According to a collision-limit estimate on PBE0-D3(BJ), the gas-phase reaction AuCl(N2) → AuCl + N2 (remark: not checked against measurements) has a log10 of the upper limit to the high-pressure-limit rate constant (s⁻¹) at 200 °C of 4.4, a log10 of the upper limit to the high-pressure-limit rate constant (s⁻¹) at 300 °C of 6.6 and a log10 of the upper limit to the high-pressure-limit rate constant (s⁻¹) at 400 °C of 8.2.